Relaxed structures from a DFT study of HF adsorbed on Si-terminated ZrSi2(021) (axes c < a < b)

They can include metastable forms and reference structures, such as a clean host or a free molecule. Learned potentials proposed many of the starting structures, and made any amorphous part.

A slab (FHSi36Zr18), relaxed in rev-vdW-DF2 with the first 30 atoms held:
56
Lattice="9.9472 0 0 -3.7619 9.2084 0 0 0 25" pbc="T T F"
Si 2.498 0.55 6
Si 4.559 3.619 6
Si 6.621 6.689 6
Si 7.399 1.712 6.352
Si -0.487 4.781 6.352
Si 1.575 7.851 6.352
Zr 9.669 0.187 7.045
Zr 1.783 3.256 7.045
Zr 3.845 6.326 7.045
Zr 4.782 1.242 7.301
Zr 6.844 4.311 7.301
Zr -1.041 7.381 7.301
Si -0.833 2.787 7.994
Si 1.229 5.856 7.994
Si 3.291 8.926 7.994
Si 2.007 0.879 8.345
Si 4.068 3.949 8.345
Si 6.13 7.018 8.345
Si 5.917 2.707 9.291
Si -1.969 5.777 9.291
Si 0.093 8.846 9.291
Si 8.756 0.8 9.642
Si 0.871 3.869 9.642
Si 2.932 6.939 9.642
Zr 3.141 2.345 10.335
Zr 5.202 5.414 10.335
Zr -2.683 8.484 10.335
Zr 6.14 0.33 10.591
Zr 8.202 3.4 10.591
Zr 0.316 6.469 10.591
Si 0.516 1.883 11.281
Si 2.575 4.949 11.281
Si 4.631 8.025 11.302
Si -2.478 6.119 11.645
Si 5.4 3.047 11.657
Si -0.417 9.196 11.657
Si 7.231 1.812 12.596
Si -0.654 4.893 12.586
Si 1.419 7.968 12.596
Si 2.265 2.933 13.007
Si 4.328 6.016 13.016
Si -3.571 9.066 13.015
Zr 4.567 1.387 13.644
Zr 6.629 4.457 13.609
Zr -1.257 7.525 13.609
Zr -0.391 2.493 13.871
Zr 1.668 5.559 13.871
Zr 3.725 8.634 13.987
Si 1.819 1.006 14.534
Si 3.88 4.074 14.534
Si 6.028 7.088 14.494
Si 7.018 2.009 14.926
Si -0.864 5.035 14.92
Si 1.156 8.091 14.926
H 4.9 7.846 16.049
F 4.089 8.389 16.353

A slab (FHSi36Zr18), relaxed in rev-vdW-DF2 with the first 30 atoms held:
56
Lattice="9.9472 0 0 -3.7619 9.2084 0 0 0 25" pbc="T T F"
Si 2.498 0.55 6
Si 4.559 3.619 6
Si 6.621 6.689 6
Si 7.399 1.712 6.352
Si -0.487 4.781 6.352
Si 1.575 7.851 6.352
Zr 9.669 0.187 7.045
Zr 1.783 3.256 7.045
Zr 3.845 6.326 7.045
Zr 4.782 1.242 7.301
Zr 6.844 4.311 7.301
Zr -1.041 7.381 7.301
Si -0.833 2.787 7.994
Si 1.229 5.856 7.994
Si 3.291 8.926 7.994
Si 2.007 0.879 8.345
Si 4.068 3.949 8.345
Si 6.13 7.018 8.345
Si 5.917 2.707 9.291
Si -1.969 5.777 9.291
Si 0.093 8.846 9.291
Si 8.756 0.8 9.642
Si 0.871 3.869 9.642
Si 2.932 6.939 9.642
Zr 3.141 2.345 10.335
Zr 5.202 5.414 10.335
Zr -2.683 8.484 10.335
Zr 6.14 0.33 10.591
Zr 8.202 3.4 10.591
Zr 0.316 6.469 10.591
Si 0.511 1.879 11.278
Si 2.573 4.953 11.3
Si 4.639 8.023 11.277
Si 5.391 3.055 11.654
Si -2.478 6.127 11.661
Si -0.426 9.189 11.658
Si 7.218 1.83 12.588
Si -0.634 4.898 12.605
Si 1.402 7.955 12.598
Si 2.241 2.937 13.002
Si 4.312 6.027 12.988
Si -3.563 9.077 13.012
Zr 4.553 1.393 13.623
Zr 6.605 4.461 13.61
Zr -1.262 7.535 13.646
Zr -0.407 2.485 13.859
Zr 3.727 8.638 13.867
Zr 1.683 5.558 13.968
Si 3.946 4.052 14.434
Si 1.812 1.017 14.537
Si 5.927 7.142 14.529
Si 7.016 1.967 14.927
Si -0.969 5.037 14.928
Si 1.196 8.133 14.931
H 0.765 4.807 16.33
F 1.699 5.086 16.415

A slab (FHSi36Zr18), relaxed in rev-vdW-DF2 with the first 30 atoms held:
56
Lattice="9.9472 0 0 -3.7619 9.2084 0 0 0 25" pbc="T T F"
Si 2.498 0.55 6
Si 4.559 3.619 6
Si 6.621 6.689 6
Si 7.399 1.712 6.352
Si -0.487 4.781 6.352
Si 1.575 7.851 6.352
Zr 9.669 0.187 7.045
Zr 1.783 3.256 7.045
Zr 3.845 6.326 7.045
Zr 4.782 1.242 7.301
Zr 6.844 4.311 7.301
Zr -1.041 7.381 7.301
Si -0.833 2.787 7.994
Si 1.229 5.856 7.994
Si 3.291 8.926 7.994
Si 2.007 0.879 8.345
Si 4.068 3.949 8.345
Si 6.13 7.018 8.345
Si 5.917 2.707 9.291
Si -1.969 5.777 9.291
Si 0.093 8.846 9.291
Si 8.756 0.8 9.642
Si 0.871 3.869 9.642
Si 2.932 6.939 9.642
Zr 3.141 2.345 10.335
Zr 5.202 5.414 10.335
Zr -2.683 8.484 10.335
Zr 6.14 0.33 10.591
Zr 8.202 3.4 10.591
Zr 0.316 6.469 10.591
Si 0.512 1.886 11.266
Si 2.583 4.955 11.273
Si 4.636 8.019 11.276
Si 5.397 3.075 11.682
Si 7.44 6.118 11.684
Si -0.429 9.199 11.661
Si 7.217 1.838 12.593
Si -0.667 4.899 12.589
Si 1.395 7.972 12.589
Si 2.232 2.931 12.959
Si 4.342 5.999 13.039
Si -3.56 9.087 12.988
Zr 4.55 1.396 13.644
Zr -1.259 7.529 13.638
Zr 6.632 4.452 13.735
Zr 3.722 8.633 13.842
Zr -0.399 2.491 13.874
Zr 1.676 5.564 13.856
Si 1.825 1.021 14.517
Si 3.808 4.008 14.505
Si 5.961 7.225 14.51
Si 7.033 1.925 14.933
Si -0.813 5.04 14.924
Si 1.205 8.1 14.928
H 6.127 5.752 16.217
F 6.242 4.788 16.286
